Simulation summary

compound & symmetry & system & theory & remark & result \\
\hline
the aqueous oxidation of the Ge-Ge bond of GeH2(GeH3)-GeH3 (a cluster model of germanium) by H2SO5 & - & 3 further explicit waters, etchant at 1 mol/L, its parts already together, one-step oxidation & ωB97M-V/SMD//B3LYP-D4 & this method missed its lab check; the change with temperature is unreliable; B3LYP-D4 and ωB97M-V disagree, so the saddle may be misplaced; probably too high, as this functional overestimates saddles with a long O-O bond; ωB97M-V's barriers for Ge and SiGe are far above those from measured etch rates & Gibbs free energy barrier at 80 °C (largest rise from the reactants or any preceding minimum) 156.4 kJ/mol; log10 of the pseudo-first-order Eyring rate constant per bond in s⁻¹ at 80 °C and 1 mol/L preassociated etchant -10.3; Gibbs free energy barrier at 130 °C (largest rise from the reactants or any preceding minimum) 164.9 kJ/mol; log10 of the pseudo-first-order Eyring rate constant per bond in s⁻¹ at 130 °C and 1 mol/L preassociated etchant -8.4 \\
wurtzite gallium nitride & P6$_{3}$mc & Nb dopant on a Ga site, charge +2 & HSE06 hybrid DFT & from a small supercell, whose images affect the defect strongly & on-site spring constant k$_{min}$ of niobium in the most compliant direction 32.8 eV/Å²; on-site force constant of Nb along the intermediate principal axis 37.3 eV/Å²; on-site spring constant k$_{max}$ of niobium in the direction of greatest stiffness 37.3 eV/Å² \\
amorphous HfO$_{2}$ with 6.7×10¹⁴ OH/cm² & - & reaction O-H* + Hf(OtBu)4 → O-Hf(OtBu)3* + tBuOH (Hf(OtBu)4 = tetrakis(tert-butoxo)hafnium) at a full inhibitor layer of acetylacetone (enol) (bound by Hacac + OH* → C5H7O2* + H2O; 3.3 per nm²), less one molecule per cell,, 1.19 nm² cell, gas at 10 Pa & transition-state theory on r2SCAN+rVV10 & not checked against measurements; a surface atom is drawn up, over an unknown barrier; an unconfirmed saddle; crowded by its periodic images; one patch of a glass that a learned potential made; with estimated vibrations & lg(r$_{net}$ / s⁻¹) per site, competing pathways excluded, T = 150 °C -21.0; lg(r$_{net}$ / s⁻¹) per site, competing pathways excluded, T = 250 °C -18.5; lg(r$_{net}$ / s⁻¹) per site, competing pathways excluded, T = 350 °C -16.9 \\
amorphous indium gallium zinc oxide with an atomic ratio of In:Ga:Zn = 10:1:1 & - & metal with a share of the trapped electrons at an O vacancy (charge 0) & LAK ΔSCF on r2SCAN geometries & not checked against measurements; a learned potential made the glass; most sites may ionize in a larger cell; some sites include a lasting rearrangement of the glass & In 3d XPS binding-energy shift from the element's average in the defect-free film (mean over the 9 sites 5-fold coordinated by O) -0.33 eV \\
wurtzite GaN co-doped with Sr (8.33% of cation sites) and Sn (8.33% of cation sites) & - & stress-free, one quasi-random Ga40Sr4Sn4N48 cell, lowest unconstrained path found for polarization reversal in 48 formula units & r2SCAN+rVV10 & - & transition-state cell volume normalised by the number of cation sites 24.86 Å³; c/a at the transition state 1.616; calculated E$_{g}$ (at the transition state) 1.13 eV \\
bare Cu(111) & - & reaction TiBr4 → TiBr3* + Br*, 0.88 nm² cell, gas at 10 Pa & transition-state theory on rev-vdW-DF2//r2SCAN+rVV10 & this method missed its lab check on sticking probabilities; a lower path may exist; a structure isn't fully relaxed; the product can fall back, so it assumes a further step that takes 1 s & lg(r$_{net}$ / s⁻¹) per site, competing pathways excluded, T = 150 °C 0.9; lg(r$_{net}$ / s⁻¹) per site, competing pathways excluded, T = 250 °C -0.4; lg(r$_{net}$ / s⁻¹) per site, competing pathways excluded, T = 350 °C -2.3; lg(r$_{net}$ / s⁻¹) per site, competing pathways excluded, T = 450 °C -3.7 \\
Si(100)-(2×1):H with one H per dimer atom & - & reaction Si-H* + Mo(PhEt)2 → Si-Mo(PhEt)(PhEt·H)* (Mo(PhEt)2 = bis(ethylbenzene)molybdenum), 1.18 nm² cell, gas at 10 Pa & transition-state theory on optB88-vdW//r2SCAN+rVV10 & r2SCAN+rVV10 missed its lab check on sticking probabilities; a lower path may exist; crowded by its periodic images; the saddle may be that of another motion & log10 k$_{r}$ (reverse reaction, k$_{r}$ in s⁻¹) at 250 °C 9.1 \\
wurtzite CoO(0001) with 5.7 bridging OH per nm² (a model of cobalt's native oxide) & - & reaction Ru(tmm)(CO)3 → Ru(tmm)(CO)2* + CO (Ru(tmm)(CO)3 = tricarbonyl(trimethylenemethane)ruthenium) at a full inhibitor layer of acetic acid (bound by AcOH + OH* → C2H3O2* + H2O; 5.7 per nm²), less one molecule per cell,, 1.40 nm² cell & rev-vdW-DF2//r2SCAN+rVV10 & not checked against measurements; this method nearly closes the oxide's gap & apparent barrier (transition state vs. separated reactants) 1.67 eV; energy barrier with respect to the adsorbed state 2.24 eV; ΔE$_{TS}$ = E$_{TS}$(with inhibitor) − E$_{TS}$(without inhibitor), best site on each surface 0.76 eV; energy of the adsorbed products relative to the separated reactants 1.43 eV; overall reaction energy, separated reactants to separated products 1.44 eV \\
amorphous Hf$_{2}$Si$_{2}$O$_{5}$N$_{2}$ network & - & reaction Si-O + H2O → Si-OH + H-O of one molecule with one Si-O bond, at one 1.64 Å bond picked for a low transition state, with the attacked Si bonded to 3 O and 1 N, and the leaving O to 1 Si and 2 Hf at angles of 90° and 138° to the bond & rev-vdW-DF2 on r2SCAN+rVV10 geometries & the same calculation in r2SCAN+rVV10 missed its lab check on reaction energies; a learned potential made the glass; other bonds change too; the search is unsure in glasses with a metal; the attacked bond doesn't fully break & ΔE$_{rxn}$ (vs. free molecule + empty glass, negative = favourable) -0.37 eV \\
wurtzite BeO & P63mc & B on O's site & HSE06 hybrid DFT & an unsure finite-size correction; the host's gap may be too narrow & trap level E$_{t}$ − E$_{v}$ (+5/+3) 2.00 eV; trap depth E$_{c}$ − E$_{t}$ (+5/+3) 7.56 eV \\
β-Si$_{3}$N$_{4}$(0001) surface terminated with 6.0 NH$_{2}$ and 6.0 NH per nm² & - & band of the torsion of CH3 bonded to N (mixed with the torsion of CH3 bonded to C; 2 modes per cell) at the reacting site after the step N-H* + Hf(NEtMe)4 → N-Hf(NEtMe)3* + HNEtMe, 1.5 nm² cell & r2SCAN+rVV10 & such values missed their lab check in r2SCAN+rVV10; the product may have lower forms; less sure, as it couples to atoms that were held & ω$_{harm}$ (lowest mode of the band) 314 cm-1; upper end of the band's harmonic frequency range 326 cm-1; harmonic wavenumber for polarization perpendicular to the surface 325 cm-1; harmonic vibrational frequency (E ∥ surface) 320 cm-1 \\
gaseous AsH2(NHtBu) & - & name: (tert-butylamino)arsine & ωB97X-D3(BJ) & - & Hirshfeld charge of the arsenic atom 0.15 e; algebraically smallest Hirshfeld (stockholder) charge on one hydrogen atom bound solely to the central arsenic -0.04 e; most positive Hirshfeld partial charge on a single terminal H at the As centre -0.02 e; Hirshfeld charge on the tert-butylamido ligand -0.09 e \\